{"formula": "unsupported (211) nanosheet comprising 5 cationic layers of antipolar Pbca-ZrO2", "case": "indexed on a 10.1 × 5.3 × 5.1 Å cell, with 3 HF taken up on each face per 91 Å² cell", "xc": "one-shot HSE06 on r2SCAN+rVV10 orbitals and geometries", "remark": "not checked against measurements; sensitive to the arrangement of H; the k-mesh can miss a band edge", "energy from the valence band maximum to the vacuum level (average of both surfaces) [eV]": 7.92, "electron affinity χ (two-surface average) [eV]": 2.29, "calculated electronic band gap (counting any surface states) [eV]": 5.63}
{"formula": "Mn at the Σ3 (112)[1-10] symmetric tilt grain boundary in fcc Cu", "case": "substituting for Cu, 3.19 solute atoms per nm²", "xc": "r2SCAN meta-GGA", "nearest-neighbor Mn-Cu distance (shortest) [Å]": 2.53, "net Bader charge of the Mn solute atom [e]": 0.72, "GB expansion along the plane normal, referenced to the clean GB [Å]": 0.06, "Mn solute magnetic moment [μ_B]": 3.95}
{"formula": "cyclo[CCCH2CHCHCHCHCH2] adsorbate on the Al/Cu-terminated (101) surface of the θ phase of CuAl2", "xc": "RPBE//rev-vdW-DF2", "remark": "the same calculation in rev-vdW-DF2 missed its lab check", "formation energy relative to CH4(g) and H2(g) [eV]": 11.69}
{"formula": "clean (001) surface of monoclinic HfO2", "case": "ordered monolayer of the phosphonic acid C6H2F5O3P (R-PO(OH)2 → RPO3H* + H*, R = pentafluorophenyl, H* on a surface anion), 1.9 molecules per nm², 1 per cell", "xc": "r2SCAN+rVV10 on rev-vdW-DF2 geometries", "remark": "this kind of calculation missed its lab check; such changes were mostly too negative; the surface may rebuild to a lower form; protons moved, so the layer isn't quite the equation's product; includes a rearrangement of the surface; the reference surface relaxed to a lower form", "work function shift relative to the uncoated surface, from the vacuum potential step in the absence of band bending [eV]": -1.23}
{"formula": "AlN:Y (33.3 cat%), layered hexagonal structure with the layers fixed flat", "case": "clamped to the wurtzite phase's (0001) plane at +2% biaxial strain, one quasi-random Al32Y16N48 cell", "xc": "r2SCAN+rVV10", "effective number of nearest neighbors of Al": 3.6, "mean bond length at Al sites [Å]": 1.903, "effective number of nearest neighbors of Y": 4.4, "mean bond length at Y sites [Å]": 2.217, "effective number of nearest neighbors of N": 3.3, "mean bond length at N sites [Å]": 1.953}
{"formula": "an S vacancy near the interface of amorphous HfO2 on monolayer MoS2", "case": "1.5 Å into the monolayer MoS2 from interface 2, total charge 0, reaction: the S vacancy + H2 → 2 H on its cations", "xc": "HSE06+D3(BJ)", "remark": "one path at one site in one model; not checked against measurements", "ΔE_rxn [eV]": -0.49}
{"formula": "amorphous 10:1:1 indium-gallium-zinc oxide", "case": "O atom (neighbours Ga at 1.88 Å (which has 5 O), Zn at 1.93 Å (4 O), In at 2.13 Å (5 O); 1.88 Å from the defect) at an O vacancy (charge +2; the missing O was bonded to 2 In and 1 Zn; nearest metals Zn at 2.2 Å, In at 2.3 Å, In at 2.9 Å, Ga at 3.0 Å and In at 3.6 Å)", "xc": "r2SCAN meta-GGA", "remark": "not checked against measurements; a learned potential made the glass; without the cell's charged background, about 0.2 eV higher per unit of positive charge; with the core hole its sign may differ", "ΔEB(O 1s, initial state) with respect to the pristine-film O average [eV]": 0.30, "initial-state O 1s core-level binding energy shift relative to the same atom in the defect-free structure [eV]": 0.50}
{"formula": "SiO2/4H-SiC(11-20) stack", "case": "C atom (bonded to 1 H at 1.09 Å and 3 Si at 1.86 Å; bonded to the added H; 2.2 Å into the 4H-SiC from the interface) at a Si vacancy with added 2 H (charge -2; 2.2 Å into the 4H-SiC from the interface) in a stack", "xc": "HSE06 ΔSCF", "remark": "atoms' shifts narrowly missed their lab check; one small model of the interface", "C 1s XPS chemical shift from the mean binding energy in the defect-free 4H-SiC interior [eV]": -1.17}
{"formula": "Ta3N5 in non-crystalline form", "case": "reaction Ta-N + H2S → Ta-SH + H-N of one molecule with one Ta-N bond, at one 2.09 Å bond picked as typical, with the attacked Ta bonded to 5 N, and the leaving N to 4 Ta at angles of 97°, 99° and 148° to the bond, in the product", "xc": "r2SCAN+rVV10", "remark": "a learned potential made the glass; other bonds change too; the attacked bond doesn't fully break", "interatomic distance from the attacked Ta center to the leaving-group N [Å]": 2.20, "Ta–S_mol distance at the attacked Ta [Å]": 2.65, "distance between the S of the molecule and the transferred H [Å]": 2.87, "distance d(N–H) between the leaving and transferred atoms [Å]": 1.04}
{"formula": "SiH2I adsorbed on Si-terminated tetragonal WSi2(112) precovered with 9.6 CO per nm²", "case": "1.24 nm² cell", "xc": "rev-vdW-DF2", "remark": "the surface itself rearranges; the layer rearranges into a lower form than its reference; an adsorbed state may be short-lived; the layer has a lower arrangement that the search missed; the search may have missed a lower arrangement of the layer; may include a further rebuilding of the surface; the layer is metastable", "shortest silicon-silicon bond from adsorbate to surface [Å]": 2.36, "d(Si–H) in the adsorbate [Å]": 1.49, "d(Si–I) in the adsorbate [Å]": 2.46}
{"formula": "reactant complex of the gas-phase protolysis Pt(CH3)2(cod) + H2O2 → Pt(CH3)(OOH)(cod) + CH4", "case": "singlet; cod: 1,5-cyclooctadiene", "xc": "PW6B95-D3(BJ)//ωB97X-D3(BJ)", "remark": "not checked against measurements", "enthalpy minus the summed enthalpies of the isolated reactants, all at 298 K [kJ/mol]": -27.8}
{"formula": "(101) surface of α-cristobalite SiO2 with 4.9 Q³ silanols/nm²", "case": "band of the C-H stretch of CH3 bonded to Mo (one mode per cell) at the reacting site after the step O-MoCl4* + AlMe3 → O-MoMeCl3* + AlMe2Cl (earlier: MoCl5 binds at O-H and loses Cl as HCl), 1.6 nm² cell", "xc": "rev-vdW-DF2", "remark": "not checked against measurements; the product may have lower forms", "absolute IR intensity A per cell (E-field perpendicular to the surface) [km/mol]": 0.2}
{"formula": "wurtzite aluminum nitride", "case": "palladium substituting for aluminum, charge +2, spin 1/2, about Cs symmetry, nucleus: Al with 4 N at 1.86 to 1.95 Å, 3.21 Å from the atom with the most spin, mean of 2 alike", "xc": "DD-PBE0 on HSE06 geometries", "²⁷Al quadrupolar coupling constant [MHz]": 7.11, "N↑ − N↓ in the atom's Voronoi cell [electrons]": 0.004}
{"formula": "amorphous oxide of In and Ga in the atomic ratio 2:1", "case": "O atom (bonded to 3 In and 1 Ga; 3.96 Å from the defect) at an O vacancy holding two H (charge 0; as two H on metals; the missing O was bonded to 2 In and 1 Ga; nearest metals Ga at 1.9 Å, In at 2.0 Å, In at 2.1 Å, In at 3.4 Å and In at 3.8 Å)", "xc": "LAK on r2SCAN geometries", "remark": "such values missed their lab check; a learned potential made the glass; the structure isn't a minimum in HSE06; includes a lasting rearrangement of the glass; the sign means little, as η is near 1", "C_Q(¹⁷O) [MHz]": -2.42}
{"formula": "Si0.5Ge0.5(100), with OH on each dimer's Si and H on its Ge, on alternate sides of the row", "case": "band of the Mo-Cl stretch of Cl bonded to Mo (mixed with the skeletal bend at Mo bonded to Cl and three O; one mode per cell) at the reacting site after the step O-H* + MoO2Cl2 → O-MoO2Cl* + HCl, 1.2 nm² cell", "xc": "r2SCAN+rVV10", "remark": "one random arrangement of the alloy; the product may have lower forms", "avg. bond length (stretching bonds) [Å]": 2.253, "Cartesian IFC between the bonded atoms in the bond direction [eV/Å²]": 17.1, "band composition (share of the assigned motion) [%]": 77}
{"formula": "rock-salt MgO with 2 B in place of Mg and 1 vacant Mg site in a 16 f.u. cell", "case": "lowest arrangement found, stress-free, space group Fmm2, pseudocubic axes a ≤ b ≤ c, single domain at 0 K and fixed strain", "xc": "DFT (PBEsol)", "remark": "not checked against measurements; r2SCAN+rVV10 misses the rise in permittivity seen in real (Be,Mg)O films", "secant permittivity along c between ±1 MV/cm": 12.3, "field-induced polarisation along c at 1 MV/cm, stiffer sense [μC/cm2]": 1.00, "stored energy density at 1 MV/cm along c (stiffer field polarity) [J/cm³]": 0.50, "P_ind (1 MV/cm, c axis, softer polarity) [μC/cm2]": 1.01, "ESD at 1 MV/cm (along c, softer polarity) [J/cm³]": 0.51}
{"formula": "hexagonal La2O3", "sg": "P-3m1", "case": "Bi on La's site, charge -2, atom: O with 3 La at 2.26 to 2.34 Å, 3.4 Å from the defect", "xc": "r2SCAN meta-GGA", "remark": "metastable, as the same atoms form a lower defect", "QTAIM atomic charge of O in the ground state [e]": -1.34, "defect-induced change in the Bader charge on oxygen [e]": 0.02}
{"formula": "gas-phase protolysis Ir(EtCp)(CO)2 + N2H4 → Ir(NH2NH)(CO)2 + EtCpH", "case": "EtCpH: 1-ethylcyclopentadiene", "xc": "transition-state theory with Eckart tunneling on ωB97M-V//ωB97X-D3(BJ)", "remark": "this method missed its lab check on rates", "log10 of the ratio of reaction rate to collision rate at 100 °C in the high-pressure limit": -21.7, "log10 of the ratio of reaction rate to collision rate at 200 °C in the high-pressure limit": -18.4, "log10 of the ratio of reaction rate to collision rate at 300 °C in the high-pressure limit": -16.1, "log10 of the ratio of reaction rate to collision rate at 400 °C in the high-pressure limit": -14.5}
{"formula": "the gas-phase protolysis Si(OCH3)4 + CH3SH → Si(OCH3)3(SCH3) + CH3OH", "xc": "PBE0-D3(BJ)//ωB97X-D3(BJ)", "reaction enthalpy ΔHr (298 K) [kJ/mol]": 48.0}
{"formula": "initially bare Ge(100), with buckled dimers (p(2×2)), then modified (added F: 3.1 per nm²)", "case": "recoil ejection of GeF from the surface, kick along the outward normal to the group GeF as a whole, which has 3 Ge-Ge bonds to the surface and whose Ge lies 1.67 Å below the highest atom, 1.28 nm² cell at 0 K, one trajectory after a recoil of 5.666 eV", "xc": "r2SCAN molecular dynamics", "peak restoring force on the GeF group [eV/Å]": 3.23, "vertical displacement of GeF at maximum force [Å]": 0.97, "polar emission angle of GeF on clearing the surface [degrees]": 18, "lateral kinetic energy of GeF as it clears the surface [eV]": 0.05, "kinetic energy of GeF in its center-of-mass frame as it clears the surface [eV]": 0.12, "slab kinetic energy at the moment of GeF escape [eV]": 0.34}
{"formula": "zincblende gallium arsenide", "sg": "F-43m", "case": "nitrogen substituting for arsenic paired with copper substituting for gallium, charge -2, C3v symmetry, local vibrational mode: the 2nd highest of 2", "xc": "r2SCAN meta-GGA", "ω_harm [cm-1]": 394, "harmonic mode frequency ω (64-site supercell, Brillouin zone sampled at one point) [cm-1]": 399, "harmonic vibrational frequency with the defect's ¹⁴N replaced by ¹⁵N [cm-1]": 381}
{"formula": "interstitial O in amorphous In-Ga-Zn oxide (In:Ga:Zn = 1:1:2)", "case": "mean over sites", "xc": "HSE06 + transition-state theory with r2SCAN prefactors", "remark": "a learned potential made the glass; not checked against measurements; it may sooner change its charge at some sites; a lower hop is often missed", "log10(rate/s⁻¹) of the lowest-barrier onward hop of the spare oxide ion, q = -2, T = 100 °C": 1.3, "log10(rate/s⁻¹) of the lowest-barrier onward hop of the spare oxide ion, q = -2, T = 250 °C": 4.7, "log10(rate/s⁻¹) of the lowest-barrier onward hop of the spare oxide ion, q = -2, T = 400 °C": 6.6}
{"formula": "amorphous 1:2:1 indium-gallium-zinc oxide", "case": "O atom (bonded to 1 In, 1 Ga and 3 Zn; 2.93 Å from the defect) at interstitial H (charge -1; as H on metal; nearest metals Zn at 1.6 Å, Zn at 1.8 Å, Zn at 2.9 Å, In at 3.3 Å and Ga at 3.5 Å)", "xc": "HSE06 on r2SCAN geometries", "remark": "such values missed their lab check; a learned potential made the glass; usually not the lowest form at this charge; includes a lasting rearrangement of the glass", "C_Q(¹⁷O) [MHz]": 1.18}
{"formula": "Cl diffusion along the Σ5 (210)[001] symmetric tilt grain boundary in fcc Au", "xc": "RPBE", "remark": "the same calculation in r2SCAN missed its lab check", "Q along [001] (formation + migration) [eV]": 0.46}